DFT results

With DFT (PBE), we obtain for Al3V3N8 [P-6, #174] (remark: doubtful: the gap is so narrow that the bands may be crossed or inverted) a computed smallest direct gap of 0.478 eV.
Calculations on Cu2AlGaS4 [I-4, #82] ((001) biaxial strain, ε_∥ = -3%, ε_⊥ = 0) with DFT (LDA) yield a m_e* of 0.18 m_e.
With DFT (PBE), we obtain for LaTiO2S [P4/mmm, #123] an a of 4.002 Å, a c of 4.791 Å, a mass density of 5.429 g/cm^3 and an average distance from each atom to its closest neighbor of 2.246 Å.
With DFT (PBE), we obtain for LiPrTl2 [R-3m, #166] (remark: doubtful) an electronic density of states near the Fermi level (within about 0.4 eV) of 1.337 states/eV per atom.